First-principles data

monoclinic TaNbAsP in Pc, No. 7 by DFT-r2SCAN => lattice constant a 4.797 Å, lattice constant b 9.594 Å, lattice constant c 6.266 Å
orthorhombic Ba-Cu-Ga compound BaCu2Ga5 in Immm, No. 71, Ni_Cu center, 1 in 8 by HSE03 => density of states within about 0.4 eV of the Fermi level 0.288 states/eV per atom
trigonal TaMoS3Se in P3m1, No. 156, neutral Se_S center (site 4 of 6), 36-atom cell, from the pure elements by PET-OMAD-S (machine-learned potential) (remark: doubtful: it includes the strain energy of another functional's geometry) => formation energy 0.27 eV
HfSnS4 in C2/m, Ti substituting for Sn, 1 in 6 by HSE06+D3(BJ) => calculated widest gap near the Fermi level 1.137 eV, calculated gap between filled and empty levels 1.137 eV
tetragonal Sc-Pd-Au compound Sc2PdAu in P4/mmm, No. 123, Lu_Sc center, 1 in 16 by DFT-PBEsol => density of states within about 0.4 eV of the Fermi level 0.772 states/eV per atom
NbRhPtZn in I-4m2, neutral Rh-on-Zn antisite, 32-atom cell, from the pure elements by DFT-PBEsol => formation energy -0.28 eV
pyrochlore Sc2Si2O7 in Fd-3m, Sn substituting for Sc, 1 in 8 by DFT-r2SCAN => substitution energy 7.73 eV
Zr3CAs in Cmcm, (110) surface, 10.0 Å film by DFT-PBEsol => work function 3.43 eV
beta-CsBiS2 in P21/c, No. 14 by DFT-HSE06 => calculated widest gap near the Fermi level 2.261 eV, calculated gap between filled and empty levels 2.261 eV; vs expt.: band gap = 1.43 eV (β, CsSbS2 type)
MnBe5Te6 in Cm by SCAN+rVV10 (remark: doubtful: it includes the strain energy of another functional's geometry) => formation energy -0.41 eV/atom
BaNi2Al9 in P6/mmm, Sn substituting for Al (2-fold site), 1 in 18 by DFT-HSE06 => density of states within about 0.4 eV of the Fermi level 0.322 states/eV per atom
trigonal barium cobalt oxide (BaCoO2) in P3121, No. 152, (10-10) slab, 11.5 Å film by GAM => density of states within about 0.2 eV of the Fermi level 0.694 states/eV per atom, spin polarisation near the Fermi level -100 %, largest spin moment on one atom 2.445 μB
hexagonal Au-Cu compound AuCu5 in P-62m, No. 189 by DFT-r2SCAN => density of states within about 0.2 eV of the Fermi level 0.302 states/eV per atom
triclinic RbSnSe2S in P-1, No. 2 by DFT (LDA) (remark: doubtful: it includes the strain energy of another functional's geometry) => formation energy -0.68 eV/atom
trigonal GaAlSeS in P3m1, No. 156, two-dimensional structure, 4 layers by rVV10 => cleavage energy 0.35 J/m2
tetragonal Sc-Pt-In compound ScPt2In in P4/mmm, No. 123 by SCAN+rVV10 (remark: doubtful: it includes the strain energy of another functional's geometry) => formation energy -1.05 eV/atom